DFT results

We ran detailed balance with unit sticking on r²SCAN+rVV10//rev-vdW-DF2 on adsorbed CH₃Cl on β-phase Mo₂N(001) with a mixed Mo–N termination (remark: the same calculation in rev-vdW-DF2 missed its lab check on binding energies) and found that its lg(k_des/s⁻¹) at T = 200 °C is 6.7, its lg(k_des/s⁻¹) at T = 300 °C is 8.1 and its lg(k_des/s⁻¹) at T = 400 °C is 9.0.
When TiF₄ on the Si-terminated C49-TiSi₂(021) surface (a < c < b) is calculated with detailed balance with unit sticking on optB88-vdW//rev-vdW-DF2 (remark: the same calculation in rev-vdW-DF2 missed its lab check on binding energies), the lg(k_des/s⁻¹) at T = 200 °C is 11.6, the lg(k_des/s⁻¹) at T = 300 °C is 12.1 and the lg(k_des/s⁻¹) at T = 400 °C is 12.5.
We ran PBE0-D3(BJ)//ωB97X-D3(BJ) on the gas-phase dissociative ionization e⁻ + Nb(NtBu)H3 → Nb(NtBu)H2⁺ (rearranged) + H + 2 e⁻ (remark: not checked against measurements; a ground state's spin is unsure) and found that its thermochemical threshold E_th(0 K) is 9.74 eV.
When an O atom (bonded to 1 H at 0.96 Å and 1 Si at 1.61 Å with an angle of 123°; 5.7 Å into the amorphous SiO2 from the interface) in a stack of SiO₂ on (110)-oriented Si is calculated with DFT-HSE06 (remark: one small model of the interface), the q_IAO(O) in the ground state is -0.86 e.
We ran r²SCAN on HSE06 geometries on substitutional iron on the titanium site in anatase TiO₂ (charge 0, spin 2, about D2d symmetry, nucleus: Ti with 6 O at 1.89 to 2.01 Å, 3.78 Å from the atom with the most spin, mean of 4 alike) (remark: not checked against measurements; the sign means little, as η is near 1) and found that its nuclear quadrupole coupling constant C_Q of ⁴⁷Ti is -6.80 MHz.
We ran r²SCAN+rVV10 on the (11-20) 180° domain wall in wurtzite ZnO (armchair inversion domain wall, biaxial strain of +4% normal to the polar axis) (remark: not checked against measurements; small changes of the gap are unreliable) and found that its calculated bandgap energy (of a single domain, on the supercell's k-mesh) is 1.2 eV, its calculated bandgap energy (with the walls, on the supercell's k-mesh) is 1.2 eV, its upward shift of the valence band top from its single-domain position is 0.01 eV and its E_c − E_c(single domain) is 0.01 eV.
When polar orthorhombic ZrO₂ (space group 29) with cation-site Cr at 18.8% and compensating O vacancies on 4.69% of the O sublattice (fully relaxed Zr₂₆Cr₆O₆₁ supercell, one special quasi-random structure) is calculated with DFT-HSE06 (remark: not checked against measurements; the polar phase is strongly distorted), the one third of the trace of the optical dielectric tensor is 4.66.
We ran HSE06 (partly with r²SCAN force constants) + T-matrix and Boltzmann transport on substitutional calcium on the indium site in cubic InAs (F-43m) (charge state -1, free-carrier scattering neglected) (remark: the same calculation in r2SCAN missed its lab check on dopants that give free carriers; the defect's scattering is probably a little low) and found that its κ_ph (T = 300 K, n_def = 1 × 10¹⁷ cm⁻³) is 27.2 W/(m K), its lattice component of the thermal conductivity at 300 K with 1 × 10¹⁸ defects per cm³ is 26.4 W/(m K), its phononic thermal conductivity at 300 K with 1 × 10¹⁹ defects per cubic centimetre is 22.0 W/(m K), its κ_L at 300 K with 1 × 10²⁰ defects/cm³ is 12.9 W/(m K) and its 300 K lattice thermal conductivity at a defect density of 1E21 cm-3 is 5.79 W/(m K).
We ran scalar-relativistic Hartree-Fock on an isolated pair of neutral Rh and Ag atoms (lowest electronic state found, head-on collision, by centre-of-mass energy) (remark: not checked against measurements) and found that its closest-approach distance at 1000 eV is 0.700 angstrom and its closest-approach distance at 3000 eV is 0.502 angstrom.
When the reaction Si-Si + H2O → Si-OH + H-Si of one molecule with one Si-Si bond in amorphous SiOₓ with x = 1.5 (modelled as Si44O66) (at one 2.33 Å bond picked as typical, with the attacked Si bonded to 3 O and 1 Si, and the leaving Si to 1 O and 3 Si at angles of 104°, 108° and 114° to the bond, with the molecule beside it, before it reacts) is calculated with r²SCAN+rVV10 (remark: the glass is a bond-switching model), the partial charge of the attacked silicon from Bader analysis is 2.28 e, the Bader charge on the leaving Si atom is 1.14 e, the Bader charge on the O atom of the molecule is -1.25 e and the Bader effective charge of the H atom that undergoes transfer is 0.63 e.
When an oxygen divacancy in hexagonal La₂O₃ (charge -3, spin 3/2, on the O site with 4 La at a mean 2.39 Å and the O site with 4 La at a mean 2.39 Å, about C2h symmetry, nucleus: La with 5 O at 2.40 to 2.90 Å, with the most spin, mean of 2 alike) is calculated with r²SCAN on HSE06 geometries (remark: the ground state is unsure), the atomic spin population (Voronoi partitioning) is 0.585 electrons.
We ran DFT-HSE06 on substitutional aluminum on the gallium site paired with a gallium vacancy in β-Ga₂O₃ (charge -1, spin 1, on the Ga site with 4 O at a mean 1.84 Å and the Ga site with 4 O at a mean 1.84 Å, about C2h symmetry, nucleus: O with 2 Ga at 1.97 Å, with the most spin, mean of 2 alike) and found that its local p-channel spin population (PAW-sphere projection) is 0.732 electrons.
We ran DD-RSH-CAM on substitutional tellurium on the selenium site in 2H-WSe₂ (P6₃/mmc) and found that its stable dopant charge state q (the only one) is 0.00 e.
When Cu(111) with Ge in a quarter of its top layer is calculated with RPBE (remark: the added element's arrangement is assumed), the vacuum work function is 4.5 eV.
When SiF₂ on Ru(0001) with one hcp-hollow O per four surface Ru atoms in a (2×2) arrangement (not dissociated, surface concentration 0.99E14 cm-2) is calculated with rev-vdW-DF2 (remark: not checked against measurements; a bond of the surface opens), the ΔE_ads (negative means binding) is -2.74 eV.
We ran detailed balance with unit sticking on rev-vdW-DF2 on Al(N(CH₃)₂)2I* on Al₃Sc(111) with mixed Al/Sc termination (remark: this method missed its lab check on binding energies; some starts fell apart, so it may be short-lived) and found that its lg(k_des/s⁻¹) at T = 200 °C is -2.8, its lg(k_des/s⁻¹) at T = 300 °C is 1.1 and its lg(k_des/s⁻¹) at T = 400 °C is 3.8.
We ran transition-state theory on optB88-vdW//r²SCAN+rVV10 (no better than guessing on published processes) on the initial uptake of bis(ethylcyclopentadienyl)ruthenium after the inhibitor benzotriazole (100 Pa; a full layer wherever it stays) on pristine Cu(111) against a methylated amorphous SiO₂ model of SiOCH bearing 2.8 Si-CH₃ and 1.4 OH groups per nm² (precursor supplied at 10 Pa) (remark: r2SCAN+rVV10 missed its lab check on sticking probabilities; first steps on ideal surfaces, not a film's selectivity; one patch of a glass that a learned potential made; the limits are for a further step that takes 1 s or no time; the slab may have a lower form; this approach missed its lab check on selectivity; uptake on Cu(111) is rough; uptake on SiOCH may be too high) and found that its lower limit of log10 of the uptake-rate ratio Cu(111)/SiOCH at 150 °C is -29.1 and its upper bound on log10 of the uptake-rate ratio, Cu(111) to SiOCH, at 150 °C is -25.4.
When substitutional Ge solute on the Co site at the core of a basal-slip ⟨a⟩ edge dislocation in hexagonal Co (P6₃/mmc) (b = 1/3⟨11-20⟩, line direction ⟨1-100⟩, slip plane (0001), one defect per 8.7 Å of dislocation line) is calculated with RPBE, the d_NN(Ge) in the bulk is 2.54 angstrom, the q_Löwdin(Ge), bulk is -0.82 e and the local magnetic moment of Ge in the bulk host (Hirshfeld partitioning) is 0.10 Bohr magnetons.
When a free-standing (101) film of 5 cation layers cut from tetragonal (P42/nmc) HfO2 (indexed on a 3.6 × 3.6 × 5.2 Å cell, at +3% biaxial strain, bare, held to its symmetry) is calculated with r²SCAN+rVV10 (remark: not checked against measurements), the energy of the equally strained parent crystal relative to the unstrained bulk monoclinic (P21/c) phase is 168.6 meV per cation.
When an O atom (bonded to 1 In and 2 Ga at 1.79 to 2.08 Å) in reduced-density amorphous InGaZnO₄ (ρ = 4.75 g cm⁻³) (sample 7, generated by quenching, no defect introduced) is calculated with DFT-r2SCAN (remark: such values missed their lab check; a learned potential made the glass), the ¹⁷O quadrupole coupling C_Q (eQV_zz/h) is 4.51 MHz and the quadrupolar asymmetry is 0.28.
We ran harmonic transition-state theory on rev-vdW-DF2 on the reaction HCOOH* → COOH* + H* on Mo(110) precovered with 2.3 (Cp) per nm² (1.75 nm² cell) (remark: this method missed its lab check on clean surfaces' barriers) and found that its lg(k_fwd/s⁻¹) at 200 °C is 11.1, its lg(k_fwd/s⁻¹) at 300 °C is 11.5, its lg(k_fwd/s⁻¹) at 400 °C is 11.8 and its log10(k_rev/s⁻¹) at 300 °C, per site at unit coverages is 5.2.
We ran rev-vdW-DF2 on the band of the Si-O stretch of O bonded to Hf and Si (mixed with the Hf-O stretch of O bonded to Hf and Si; one mode per cell) at the reacting site after the step O-HfCl3* + H2O → O-HfCl2(OH)* + HCl (earlier: HfCl4 binds at O-H and loses Cl as HCl) on α-cristobalite SiO2(101) with 4.9 single silanols per nm² (1.6 nm² cell) (remark: not checked against measurements; the product may have lower forms) and found that its IR intensity per cell from the dynamic dipole normal to the surface is 190 km/mol.
We ran DFT-r2SCAN on an In atom (bonded to 6 O; 3.89 Å from the defect) at an O vacancy (charge 0; the missing O was bonded to 2 In and 2 Zn; nearest metals Zn at 1.7 Å, In at 2.0 Å, In at 2.1 Å, Zn at 2.4 Å and In at 3.2 Å) in amorphous In-Ga-Zn oxide (In:Ga:Zn = 1:1:2) (remark: such values missed their lab check, which had only other elements; a learned potential made the glass) and found that its ¹¹⁵In C_Q is 218 MHz and its quadrupolar asymmetry is 0.83.
We ran PBE0-D3(BJ) on r²SCAN+rVV10 geometries on the reaction Si-CH3 + NH3 → Si-NH2 + CH4 of one molecule with one Si-CH3 bond in organosilicate glass (SiCOH) with CH3/Si = 1 (Si₂₂C₂₂O₃₃H₆₆ model) (scission of one 1.84 Å bond chosen for its low-energy product, with 3 O and 1 C around the attacked silicon and 3 H and 1 Si around the leaving carbon, whose other bonds lie 110°, 112° and 112° from it) (remark: the same calculation in r2SCAN+rVV10 missed its lab check on reaction energies; the glass is a bond-switching model) and found that its energy change on reaction (starting from the free gas and the empty glass, by-product lost to the gas phase, negative if energetically favoured) is -0.75 eV.
When ligand loss from Hf(N(CH₃)₂)2* to give Hf(N(CH₃)₂)* and N(CH₃)₂* on hafnium/nitrogen-terminated HfN(100) is calculated with rev-vdW-DF2 (remark: this method puts whole depositions too far uphill; the program warned about an electronic state), the ΔE_r (each adsorbed species calculated separately) is 1.29 eV.
When an interstitial Mg impurity in hydrogenated silicon nitride dielectric (amorphous SiN:H, [H] = 20 at.%) (lowest-energy site per supercell, averaged over supercells) is calculated with DFT-r2SCAN (remark: not checked against measurements; the glass is a bond-switching model; the guest binds to a flaw of the glass in some cells; a charge between them is left out, as it didn't stay on the guest), the transition level (2+/0) above E_v is 1.55 eV.
We ran ωB97X-D3(BJ) on the gas-phase reaction HfCpCl3 + Si(OH)(OSiH3)3 → HfCp(OH)Cl2 + SiCl(OSiH3)3 (second reactant: a molecular model of a lone silanol; surface modeled: silica) (remark: another of the model's groups binds in the highest saddle, which may lie too low) and found that its activation entropy at 298 K and 1 bar relative to the separated reactants on the singlet surface is -270.4 J/(mol K) and its vibrational zero-point component of Δ‡H on the singlet PES referenced to the separated reactants is 8.6 kJ mol⁻¹.
When HF₂⁻-induced Si–Si cleavage of Si(SiH₃)₂(OH)-SiH₃ in water (cluster model for Si) (2 extra explicit H2O, [etchant] = 1 M, associative pathway) is calculated with ωB97M-V/SMD//B3LYP-D4 (remark: this method missed its lab check), the electronic energy of the reactant complex relative to the isolated reactants is -34.7 kJ mol⁻¹, the relative electronic energy of TS1 (Si–F formation and 2 H transfers, separated reactants taken as zero) is 1.4 kJ mol⁻¹, the electronic energy ΔE of the first intermediate (an adduct) with the separated reactants as zero is -18.3 kJ mol⁻¹, the electronic energy at the second saddle point (breaking Si···Si bond) with the separated reactants taken as zero is 23.3 kJ mol⁻¹, the electronic energy of IM2 (bond cleaved, new group attached to the centre) with respect to the isolated reactants is 10.9 kJ mol⁻¹ and the ΔE(TS3, H transfer) relative to isolated reactants is 22.5 kJ mol⁻¹.
When the aqueous-phase complex formation equilibrium [Al(H₂O)₆]³⁺ + H₂NSO₃⁻ ⇄ [Al(H₂NSO₃)(H₂O)₅]²⁺ + H₂O (ligand, in any protonation state: sulfamate) is calculated with LC-ωPBE-D3(BJ)/SMD//B3LYP-D4 with no outer waters (remark: the same calculation in ωB97M-V/SMD missed its lab check; the method's mean absolute error on like measurements is 8.8 log units), the log₁₀ K_bind (25 °C) is 4.3.
We ran LDA on rescaled PBEsol geometries on the step along [010] on the Al-ended (100) surface of NiAl (Pm-3m) (unreconstructed, one layer high, from the vicinal (301) surface with terraces 8.6 Å wide, second lowest-energy edge termination in PBEsol at midway chemical potentials, whose least coordinated atom is Al with 6 neighbours, with 0.5 more Al atoms per period than the crystal and its terraces would have) (remark: the same calculation in r2SCAN+rVV10 missed its lab check; may include a rearrangement that the flat terrace's cell can't make) and found that its step formation energy per period at chemical potentials midway between the elemental limits is 615 meV, its step energy per unit length at chemical potentials midway between the pure-element limits is 216.6 meV/Å, its nickel-rich step-edge formation energy per repeat (μ_Ni at its pure-element value) is 969 meV and its aluminum-rich step-edge formation energy per repeat (μ_Al at its pure-element value) is 260 meV.
We ran rev-vdW-DF2 on gaseous Zr(C5H5)2(CH3Se)2 (CH3Se has SMILES C[Se-]) (from the crystal with space group P41212, 4 formula units per primitive cell, hypothetical packing copied from the Hf analogue) and found that its dipole moment μ is 2.56 D, its mean bond length ⟨d(Zr–Se)⟩ is 2.633 angstrom and its mean bond length ⟨d(Zr–C)⟩ is 2.524 angstrom.
When the reaction CH3I* → CH3* + I* on Si-terminated hexagonal MoSi2(10-11) is calculated with rev-vdW-DF2 (remark: this method missed its lab check), the activation energy from the adsorbed reactant is 0.61 eV and the E_TS relative to the gas-phase reactant is 0.10 eV.